Computed values

formula & space group & case & theory & distance of the sulfur atom from its nominal lattice position [Å] \\
\hline
molybdenum & Im$\bar{3}$m, no. 229 & N_i–S_Mo defect pair, pair at 2.84 Å in a cell of 108 lattice sites, no bridging host atoms, 5 Mo in the first shell of N & r²SCAN & 0.43 \\